Computed values

InCl3(ads) on clean Rh(111) (coverage 1.01 per nm², intact) was studied in r2SCAN+rVV10 (remark: at best metastable, as a reacted form is lower in r2SCAN+rVV10), where its surface deformation energy equals 0.37 eV, its deformation energy of the adsorbate equals 1.89 eV, its interaction energy of adsorbate and substrate frozen in their adsorbed geometries equals -5.29 eV, its ΔEc,nl on adsorption (nonlocal dispersion term) equals -0.69 eV, its change in zero-point energy upon adsorption equals 0.00 eV and its harmonic wavenumber of the highest-frequency adsorbate mode equals 230 1/cm.
Within r2SCAN+rVV10, Sn(NMe2)4 adsorbed on bare Mo(110) (coverage 0.89 per nm², intact) (remark: at best metastable, as a reacted form is lower in r2SCAN+rVV10) is found to have a surface deformation energy of 0.41 eV, a deformation energy of the adsorbate of 2.42 eV, an interaction energy of adsorbate and substrate frozen in their adsorbed geometries of -6.56 eV and a ΔEc,nl on adsorption (nonlocal dispersion term) of -1.30 eV.
C2H6 adsorbed on hydroxylated hexagonal La2O3(0001), with 10.0 OH per nm² (coverage 0.83 per nm², intact) was studied in r2SCAN+rVV10 (remark: one of several forms of this termination; the surface is metastable, as it has a lower form), where its surface deformation energy equals 0.01 eV, its deformation energy of the adsorbate equals 0.00 eV, its interaction energy of adsorbate and substrate frozen in their adsorbed geometries equals -0.35 eV and its ΔEc,nl on adsorption (nonlocal dispersion term) equals -0.21 eV.
Within r2SCAN+rVV10, tBuNH2 adsorbed on α-cristobalite SiO2(101) with 2.4 OSiMe3 and 2.4 OH per nm² (coverage 0.61 per nm², intact) (remark: distant slab atoms move, so it may depend on the cell's size; one of several forms of this termination) is found to have a surface deformation energy of 0.40 eV, a deformation energy of the adsorbate of 0.02 eV, an interaction energy of adsorbate and substrate frozen in their adsorbed geometries of -1.15 eV and a ΔEc,nl on adsorption (nonlocal dispersion term) of -0.49 eV.
Within r2SCAN+rVV10, HCl adsorbed at the bare (110) facet of GaAs (coverage 0.74 per nm², intact) (remark: at best metastable, as a reacted form is lower in r2SCAN+rVV10) is found to have a surface deformation energy of 0.02 eV, a deformation energy of the adsorbate of 0.00 eV, an interaction energy of adsorbate and substrate frozen in their adsorbed geometries of -0.35 eV, a ΔEc,nl on adsorption (nonlocal dispersion term) of -0.13 eV, a change in zero-point energy upon adsorption of 0.03 eV and a harmonic wavenumber of the highest-frequency adsorbate mode of 2880 1/cm.
HNMe2 adsorbed on bare anatase TiO2(101) (coverage 0.86 per nm², intact) was studied in r2SCAN+rVV10, where its surface deformation energy equals 0.25 eV, its deformation energy of the adsorbate equals 0.04 eV, its interaction energy of adsorbate and substrate frozen in their adsorbed geometries equals -1.80 eV and its ΔEc,nl on adsorption (nonlocal dispersion term) equals -0.29 eV.
Within r2SCAN+rVV10, NO(ads) on clean Ru(0001) (coverage 0.99 per nm², intact) is found to have a surface deformation energy of 0.21 eV, a deformation energy of the adsorbate of 0.24 eV, an interaction energy of adsorbate and substrate frozen in their adsorbed geometries of -3.32 eV, a ΔEc,nl on adsorption (nonlocal dispersion term) of -0.18 eV, a change in zero-point energy upon adsorption of 0.06 eV and a harmonic wavenumber of the highest-frequency adsorbate mode of 1433 1/cm.
atomic N adsorbed on β-Si3N4(0001) with 6.0 F and 6.0 NH per nm² (coverage 0.67 per nm²) was studied in r2SCAN+rVV10 (remark: a bond of the surface opens), where its surface deformation energy equals 4.15 eV, its interaction energy of adsorbate and substrate frozen in their adsorbed geometries equals -5.46 eV, its ΔEc,nl on adsorption (nonlocal dispersion term) equals -0.11 eV, its change in zero-point energy upon adsorption equals 0.12 eV and its harmonic wavenumber of the highest-frequency adsorbate mode equals 1349 1/cm.
Within r2SCAN+rVV10, CHF3 on am-HfO2 with a surface OH concentration of 6.7×10¹⁴ cm⁻² (coverage 0.84 per nm², intact) (remark: one small patch, and a learned potential made the glass) is found to have a surface deformation energy of 0.04 eV, a deformation energy of the adsorbate of 0.02 eV, an interaction energy of adsorbate and substrate frozen in their adsorbed geometries of -0.74 eV, a ΔEc,nl on adsorption (nonlocal dispersion term) of -0.29 eV, a change in zero-point energy upon adsorption of 0.02 eV and a harmonic wavenumber of the highest-frequency adsorbate mode of 3150 1/cm.
H2 adsorbed on W(110), with half a layer of O in threefold hollows (2×1) (coverage 0.88 per nm², intact) was studied in r2SCAN+rVV10 (remark: at best metastable, as a reacted form is lower in r2SCAN+rVV10), where its surface deformation energy equals 0.00 eV, its deformation energy of the adsorbate equals 0.00 eV, its interaction energy of adsorbate and substrate frozen in their adsorbed geometries equals -0.06 eV, its ΔEc,nl on adsorption (nonlocal dispersion term) equals -0.04 eV, its change in zero-point energy upon adsorption equals 0.03 eV and its harmonic wavenumber of the highest-frequency adsorbate mode equals 4385 1/cm.
Within r2SCAN+rVV10, H2O2 adsorbed on the hydrogen-terminated Si0.5Ge0.5(100) surface with a (2×1) dimer reconstruction and a single H on each dimer atom (coverage 0.82 per nm², intact) (remark: one random arrangement of the alloy; at best metastable, as a reacted form is lower in r2SCAN+rVV10) is found to have a surface deformation energy of 0.01 eV, a deformation energy of the adsorbate of 0.00 eV, an interaction energy of adsorbate and substrate frozen in their adsorbed geometries of -0.32 eV, a ΔEc,nl on adsorption (nonlocal dispersion term) of -0.14 eV, a change in zero-point energy upon adsorption of 0.03 eV and a harmonic wavenumber of the highest-frequency adsorbate mode of 3660 1/cm.
Within r2SCAN+rVV10, octamethylcyclotetrasiloxane adsorbed on hydroxylated α-Al2O3(0001), with 15.3 bridging OH per nm² (coverage 0.73 per nm², intact) is found to have a surface deformation energy of 0.02 eV, a deformation energy of the adsorbate of 0.09 eV, an interaction energy of adsorbate and substrate frozen in their adsorbed geometries of -1.14 eV and a ΔEc,nl on adsorption (nonlocal dispersion term) of -0.69 eV.
GaMe3 adsorbed on fluorinated β-Ga2O3(010), with 2.9 terminal F and 8.7 bridging F per nm² (coverage 0.73 per nm², intact) was studied in r2SCAN+rVV10 (remark: partly dissociated, with a bond stretched by over 18%; the surface is metastable, as it has a lower form; at best metastable, as a reacted form is lower in r2SCAN+rVV10), where its surface deformation energy equals 1.45 eV, its deformation energy of the adsorbate equals 2.07 eV, its interaction energy of adsorbate and substrate frozen in their adsorbed geometries equals -4.88 eV and its ΔEc,nl on adsorption (nonlocal dispersion term) equals -0.41 eV.
a single nitrogen atom adsorbed on the clean β-Mo2N(001) surface (coverage 0.69 per nm²) was studied in r2SCAN+rVV10 (remark: the surface is metastable, as it has a lower form), where its surface deformation energy equals 0.65 eV, its interaction energy of adsorbate and substrate frozen in their adsorbed geometries equals -6.61 eV, its ΔEc,nl on adsorption (nonlocal dispersion term) equals -0.13 eV, its change in zero-point energy upon adsorption equals 0.07 eV and its harmonic wavenumber of the highest-frequency adsorbate mode equals 437 1/cm.
Within r2SCAN+rVV10, AsH3 adsorbed on TiN(111), with a full layer of NH in the places of the next N (coverage 1.08 per nm², intact) (remark: an idealized termination) is found to have a surface deformation energy of 0.01 eV, a deformation energy of the adsorbate of 0.00 eV, an interaction energy of adsorbate and substrate frozen in their adsorbed geometries of -0.24 eV, a ΔEc,nl on adsorption (nonlocal dispersion term) of -0.15 eV, a change in zero-point energy upon adsorption of 0.02 eV and a harmonic wavenumber of the highest-frequency adsorbate mode of 2189 1/cm.
Ta(NtBu)(NEt2)3 adsorbed on Si(100)-(2×1), with one H on each dimer atom (coverage 0.42 per nm², intact) was studied in r2SCAN+rVV10, where its surface deformation energy equals 0.02 eV, its deformation energy of the adsorbate equals 0.03 eV, its interaction energy of adsorbate and substrate frozen in their adsorbed geometries equals -0.78 eV and its ΔEc,nl on adsorption (nonlocal dispersion term) equals -0.65 eV.
Within r2SCAN+rVV10, AlMe2Cl adsorbed on hydroxylated wurtzite ZnO(0001), with 5.6 bridging OH per nm² (coverage 0.92 per nm², intact) (remark: the slab has an unscreened polarization field; at best metastable, as a reacted form is lower in r2SCAN+rVV10; a bond of the surface opens) is found to have a surface deformation energy of 1.08 eV, a deformation energy of the adsorbate of 0.97 eV, an interaction energy of adsorbate and substrate frozen in their adsorbed geometries of -5.24 eV and a ΔEc,nl on adsorption (nonlocal dispersion term) of -0.37 eV.
MeNH2 adsorbed on bare monoclinic ZrO2(-111) (coverage 0.75 per nm², intact) was studied in r2SCAN+rVV10, where its surface deformation energy equals 0.26 eV, its deformation energy of the adsorbate equals 0.03 eV, its interaction energy of adsorbate and substrate frozen in their adsorbed geometries equals -1.78 eV and its ΔEc,nl on adsorption (nonlocal dispersion term) equals -0.25 eV.
Within r2SCAN+rVV10, SiMe3F adsorbed on bare CoSi2(111), ending in a Si-Co-Si trilayer (coverage 0.91 per nm², intact) is found to have a surface deformation energy of 0.00 eV, a deformation energy of the adsorbate of 0.00 eV, an interaction energy of adsorbate and substrate frozen in their adsorbed geometries of -0.37 eV and a ΔEc,nl on adsorption (nonlocal dispersion term) of -0.27 eV.
tBuOH adsorbed on a free monolayer of MoS2 (coverage 0.72 per nm², intact) was studied in r2SCAN+rVV10, where its surface deformation energy equals 0.00 eV, its deformation energy of the adsorbate equals 0.00 eV, its interaction energy of adsorbate and substrate frozen in their adsorbed geometries equals -0.34 eV and its ΔEc,nl on adsorption (nonlocal dispersion term) equals -0.25 eV.
Within r2SCAN+rVV10, InMe3 adsorbed on hydroxylated bixbyite Y2O3(111), with 3.1 bridging OH per nm² (coverage 0.52 per nm², intact) is found to have a surface deformation energy of 0.24 eV, a deformation energy of the adsorbate of 0.37 eV, an interaction energy of adsorbate and substrate frozen in their adsorbed geometries of -2.57 eV and a ΔEc,nl on adsorption (nonlocal dispersion term) of -0.44 eV.
ZrCl4 on θ-TaN(0001) with a full NH layer in place of the next N layer (coverage 1.12 per nm², intact) was studied in r2SCAN+rVV10 (remark: an idealized termination), where its surface deformation energy equals 1.00 eV, its deformation energy of the adsorbate equals 2.99 eV, its interaction energy of adsorbate and substrate frozen in their adsorbed geometries equals -5.60 eV, its ΔEc,nl on adsorption (nonlocal dispersion term) equals -0.72 eV, its change in zero-point energy upon adsorption equals 0.02 eV and its harmonic wavenumber of the highest-frequency adsorbate mode equals 314 1/cm.
Within r2SCAN+rVV10, SiBr4 adsorbed on the clean, buckled-dimer Ge(100)-p(2×2) surface (coverage 0.78 per nm², intact) (remark: at best metastable, as a reacted form is lower in r2SCAN+rVV10) is found to have a surface deformation energy of 0.02 eV, a deformation energy of the adsorbate of 0.01 eV, an interaction energy of adsorbate and substrate frozen in their adsorbed geometries of -0.58 eV, a ΔEc,nl on adsorption (nonlocal dispersion term) of -0.38 eV, a change in zero-point energy upon adsorption of 0.01 eV and a harmonic wavenumber of the highest-frequency adsorbate mode of 492 1/cm.
Within r2SCAN+rVV10, Bi(NMe2)3 adsorbed on bare Cu(111) (coverage 0.67 per nm², intact) (remark: partly dissociated, with a bond stretched by over 18%; at best metastable, as a reacted form is lower in r2SCAN+rVV10) is found to have a surface deformation energy of 0.26 eV, a deformation energy of the adsorbate of 2.60 eV, an interaction energy of adsorbate and substrate frozen in their adsorbed geometries of -5.31 eV and a ΔEc,nl on adsorption (nonlocal dispersion term) of -1.00 eV.
H adatom on clean In0.5Ga0.5As(110) (coverage 0.69 per nm²) was studied in r2SCAN+rVV10 (remark: the alloy is an ordered stand-in), where its surface deformation energy equals 1.26 eV, its interaction energy of adsorbate and substrate frozen in their adsorbed geometries equals -3.13 eV, its ΔEc,nl on adsorption (nonlocal dispersion term) equals -0.01 eV, its change in zero-point energy upon adsorption equals 0.20 eV and its harmonic wavenumber of the highest-frequency adsorbate mode equals 2156 1/cm.
Within r2SCAN+rVV10, CoCp2 adsorbed on bare RuAl(110) (coverage 1.00 per nm², intact) (remark: partly dissociated, with a bond stretched by over 18%; at best metastable, as a reacted form is lower in r2SCAN+rVV10) is found to have a surface deformation energy of 0.68 eV, a deformation energy of the adsorbate of 5.89 eV, an interaction energy of adsorbate and substrate frozen in their adsorbed geometries of -8.71 eV and a ΔEc,nl on adsorption (nonlocal dispersion term) of -0.95 eV.